Within hybrid DFT (HSE06), InAl2GaO6 (R3) (+3% biaxial strain in the (0001) plane, other dimensions held) is found to have a theoretical smallest direct gap of 4.056 eV.
Within PBE+D3(BJ), InAl3As3Sb (#46) is found to have a lowest optical phonon at the zone centre (negative if imaginary) of 43.33 cm⁻¹.